Calculated properties

Calculations on Sc,F-codoped monoclinic ZrO2 (P21/c) with Sc on 6.25% of cation sites and F on 3.12% of anion sites (stress-free, one quasi-random Zr30Sc2O62F2 cell) with r²SCAN yield a mean static permittivity (at fixed strain) of 19.6, a lowest principal static permittivity (at fixed strain) of 16.4, a middle principal static permittivity (at fixed strain) of 20.5 and a highest principal static permittivity (at fixed strain) of 21.7. With GGA-PBEsol, we obtain for TiO2 in its rutile form ((001) film at -3% biaxial strain, space group P42/mnm, the ideal rutile cell's axes a ≤ b, single domain at 0 K and fixed strain) (remark: the same calculation in r2SCAN+rVV10 missed its lab check; undoped rutile TiO2 comes out much too soft) a mean static permittivity of 259, a static permittivity normal to the film of 376, a static permittivity along a of 201, a static permittivity along b of 201 and a static permittivity along c of 376. Calculations on m-phase Hf0.5Zr0.5O2 (P21/c) containing gadolinium at 12.5% and niobium at 12.5% of all cations (stress-free, one quasi-random Hf12Zr12Gd4Nb4O64 cell) with HSE06 yield a mean static permittivity (at fixed strain) of 20.2, a lowest principal static permittivity (at fixed strain) of 16.5, a middle principal static permittivity (at fixed strain) of 20.8 and a highest principal static permittivity (at fixed strain) of 23.2. With GGA-PBEsol, we obtain for ZrO2 in the tetragonal P42/nmc structure with Y replacing 6.25% of the cations, charge-balanced by vacancies on 1.56% of the O sites (clamped to the polar phase's (001) plane at -3% biaxial strain, in its own lowest orientation, one quasi-random Zr30Y2O63 cell) (remark: the same calculation in r2SCAN+rVV10 missed its lab check) a mean static permittivity (at fixed strain) of 35.9, a static permittivity normal to the film (at fixed strain, with its fourfold axis along the film's normal) of 21.8, a lowest principal static permittivity (at fixed strain) of 21.8, a middle principal static permittivity (at fixed strain) of 41.4 and a highest principal static permittivity (at fixed strain) of 44.5.